Computed values

Calculations on PbB4O7 (space group Pmn21, #31) with r2SCAN yield a mass per unit volume of 5.85 g cm⁻³, a decomposition energy (negative if stable) of -50 meV/atom and an energy of cohesion of 6.38 eV atom⁻¹. When PbB4O7 (Pmn21) is measured, the density is 5.85 g/cm³.
Calculations on Zr2CdSn3 (space group Pmma, #51) (NSP calculation) with r2SCAN yield a mass per unit volume of 7.99 g cm⁻³, an energy of cohesion of 4.09 eV atom⁻¹ and an electronic density of states at the Fermi level N(EF) of 0.438 per eV per atom.
With r2SCAN+rVV10, we obtain for ZrSnTe4 (space group Cmc21) a mass per unit volume of 6.20 g cm⁻³, a decomposition energy (negative if stable) of 7 meV/atom and an energy of cohesion of 3.85 eV atom⁻¹.
Calculations on Sr2Cu9Al (space group Cmmm, #65) with r2SCAN yield a mass per unit volume of 6.68 g cm⁻³, a decomposition energy (negative if stable) of 23 meV/atom, an energy of cohesion of 3.61 eV atom⁻¹ and an electronic density of states at the Fermi level N(EF) of 0.45 per eV per atom.
Calculations on TlNdTe2 (space group R-3m, #166) with r2SCAN+rVV10 yield a mass per unit volume of 6.99 g cm⁻³ and a decomposition energy (negative if stable) of -29 meV/atom. When it is measured, the density is 6.9 g/cm³ (α-NaFeO2 type, X-ray density).
With HSE06+D3, we obtain for Ge3TeSe2 (space group Cmc21, #36) a mass per unit volume of 5.84 g cm⁻³ and a decomposition energy (negative if stable) of 16 meV/atom.
With r2SCAN+rVV10, we obtain for HfZr4N4 (space group C2/m) a mass per unit volume of 8.35 g cm⁻³, a decomposition energy (negative if stable) of 28 meV/atom, an energy of cohesion of 7.35 eV atom⁻¹ and an electronic density of states at the Fermi level N(EF) of 0.40 per eV per atom.
Calculations on TiAl2 (space group Cmmm) with r2SCAN+rVV10 yield a mass per unit volume of 3.60 g cm⁻³, a decomposition energy (negative if stable) of -16 meV/atom, an energy of cohesion of 4.60 eV atom⁻¹ and an electronic density of states at the Fermi level N(EF) of 0.36 per eV per atom. When TiAl2 (I41/amd) is measured, the density is 3.512 g/cm³ (X-ray density).